TiTlS2 (P-3m1) was studied in r2SCAN, where its ΔEf equals -1.21 eV atom⁻¹.
Ir6Y7Cl2 (I4/mmm) was studied in r2SCAN+rVV10, where its ΔEf equals -1.14 eV atom⁻¹.
Na5SiP3O12 (R-3) was studied in PBEsol, where its ΔEf equals -2.31 eV atom⁻¹.
Zn2Cu2Y5Ca3 (P4/mmm) was studied in r2SCAN, where its ΔEf equals -0.15 eV atom⁻¹.